1. AgAuS (P21/m), +2% biaxial strain in the (100) plane, other dimensions held: rVV10 energy relative to the unstrained cell 5.917 meV/atom, mean in-plane stress, positive in tension 1.935 GPa